Simulation summary

## clean Si(001)-(2×1) surface, reaction AlCl3(g) → AlCl2* + Cl* (dissociative adsorption; the two halves go to the two atoms of one dimer) at whichever two nearby dimer atoms give the lowest path (bare Si and bare Si), computational cell spanning 2.36 nm^2
r²SCAN+rVV10 results
ZPE contribution to the adsorption energy of the intact reactant: 0.03 eV
ZPE(product) − ZPE(separated reactants): 0.04 eV

## α-cristobalite SiO2(101) slab terminated with F at an areal density of 4.9 nm⁻², etch step (*O)SiF3 + ClF3(g) → *OClF2 + SiF4(g) (ClF3 breaking the last Si-O back bond; once the site has reacted with 2 HF), lateral cell size: 1.63 nm²
r²SCAN+rVV10 results
change in zero-point energy upon adsorption, before reaction: 0.02 eV

## hydroxyl-covered β-Ga2O3(010) surface bearing 5.8 terminal and 5.8 bridging OH groups nm⁻², reaction O-Sn(NMe2)3* + H2O → O-Sn(NMe2)2(OH)* + HNMe2 (co-reactant's ligand exchange; following O-H* + Sn(NMe2)4 → O-Sn(NMe2)3* + HNMe2; the grafted Sn is bonded to one O and one OH of the surface), 1.37 nm² simulation cell
r²SCAN+rVV10 results
remark: the reference surface relaxed to a lower form
change in zero-point energy on adsorption, before reaction: 0.12 eV
difference in zero-point energy between the separated products and the separated reactants (products minus reactants): 0.11 eV

## bare monoclinic HfO2(-111), reaction GaMe3 → GaMe2* + Me* (dissociative adsorption), computational cell spanning 1.31 nm^2
r²SCAN+rVV10 results
ZPE contribution to the adsorption energy of the intact reactant: 0.01 eV
ZPE(product) − ZPE(separated reactants): -0.01 eV

## hydroxylated monoclinic ZrO2(001), with 7.5 bridging OH per nm², reaction O-H* + Ta(NMe2)5 → O-Ta(NMe2)4* + HNMe2 (first ligand exchange), 1.07 nm² cell
r²SCAN+rVV10 results
change in zero-point energy on adsorption, before reaction: -0.01 eV
difference in zero-point energy between the separated products and the separated reactants (products minus reactants): 0.04 eV

## a-InGaZnO4 at a surface coverage of 6.9 OH/nm², reaction O-H* + SiH2I2 → O-SiH2I* + HI (first ligand exchange), computational cell spanning 1.16 nm^2
r²SCAN+rVV10 results
remark: one patch of a glass that a learned potential made
ZPE contribution to the adsorption energy of the intact reactant: 0.04 eV
ΔZPVE from isolated reactants to isolated products: -0.11 eV

## N-adatom 2×2 surface of GaN(0001), covered with H, reaction AlCl3(g) + H* → AlCl2* + HCl(g) (exchange with a surface group; the molecule's Cl atom bonds to the surface group's H atom, and the rest of the molecule stays on the surface) at a surface N adatom, 1.05 nm² simulation cell
r²SCAN+rVV10 results
change in zero-point energy on adsorption, before reaction: 0.02 eV
difference in zero-point energy between the separated products and the separated reactants (products minus reactants): -0.13 eV

## hydroxylated rutile SnO2(110) with 4.7 terminal OH and 4.7 μ-OH per nm², reaction O-SnMe3* + H2O → O-SnMe2(OH)* + CH4 (co-reactant's ligand exchange; following O-H* + SnMe4 → O-SnMe3* + CH4; the grafted Sn is bonded to one O of the surface), 1.29 nm² simulation cell
r²SCAN+rVV10 results
remark: sensitive to the slab's thickness
change in zero-point energy on adsorption, before reaction: 0.11 eV

## β-Si3N4(0001) with 6.0 F and 6.0 NH per nm², etch step (*N)2(*NH)SiF + HCl(g) → (*N)(*NH)SiClF + *NH (HCl breaking the Si-N back bond (to *N)), 1.50 nm² cell
r²SCAN+rVV10 results
change in zero-point energy upon adsorption, before reaction: 0.04 eV
ΔE_ZPE for forming the product from the separated reactants: 0.15 eV

## unpassivated AlN(10-10) surface, etch step *Al + *NH2 + HF(g) → *Al-F + NH3(g) (HF turning NH2 into NH3; once the site has reacted with 2 HF), lateral cell size: 0.93 nm²
r²SCAN+rVV10 results
change in zero-point energy upon adsorption, before reaction: 0.07 eV
zero-point correction ΔE_ZPE to the energy of reaction from isolated reactants to isolated products: -0.01 eV

## GaF3(01-12) at its sixfold site, ligand transfer F* + Hacac → acac* + HF, which hands acac to a top Ga atom (originally bonded to 6 F), 2.01 nm² cell
r²SCAN+rVV10 results
ZPVE correction to the adsorption energy before reaction: 0.04 eV
reaction ZPE change, ΔZPE_rxn (separated products minus separated reactants): -0.09 eV

## amorphous Si2N2O with 1.7 × 10¹⁴ NH2/cm², 3.4 × 10¹⁴ OH/cm² and 3.4 × 10¹⁴ NH/cm², etch step (*N)(*O)2SiF + HCl(g) → (*O)2SiClF···*NH (HCl adding across the Si-N back bond), at the Si that starts bonded to F at 1.59, O at 1.62, O at 1.62 and N at 1.70 Å, 1.18 nm² cell
r²SCAN+rVV10 results
remark: a proton is already shared or passed in the adsorbed state; one patch of a glass that a learned potential made; one site of one small amorphous model; the surface is metastable, as it has a lower form
change in zero-point energy upon adsorption, before reaction: 0.13 eV

## β-ZrF4(100) with one added ZrF4 unit, ligand transfer F* + SnCl4 → Cl* + SnFCl3, which hands Cl to the added Zr atom (originally bonded to 6 F), 1.54 nm² cell
r²SCAN+rVV10 results
ZPVE correction to the adsorption energy before reaction: 0.05 eV
reaction ZPE change, ΔZPE_rxn (separated products minus separated reactants): 0.00 eV

## Ge(100)-(2×1), with one Br on each dimer atom, etch step (*Ge)2(*GeBr)GeBr + Br(g) → Ge-Br-Ge, with the radical bridging the two atoms whose bond has parted (Br• breaking the Ge-Ge dimer bond), 1.28 nm² cell
r²SCAN+rVV10 results
remark: its electronic state is in doubt; without the halogen atom's spin-orbit coupling
ZPVE correction to the adsorption energy before reaction: 0.01 eV

## (100)-(2×1) Si0.5Ge0.5 with one F on each dimer atom, etch step F2(g) → F (on a further Ge) + F (on a further Si), with the surface's Ge-Si parted (the first reaction of F2 near the Si-Ge back bond of (*Ge)SiF3; once the site has reacted with 2 F2), near the site: one Ge atom starts bonded to Si at 2.36, Ge at 2.43, Ge at 2.44, Ge at 2.45 Å, 1.22 nm² cell
r²SCAN+rVV10 results
remark: one random arrangement of the alloy
ZPVE correction to the adsorption energy before reaction: 0.02 eV
reaction ZPE change, ΔZPE_rxn (product minus separated reactants): 0.06 eV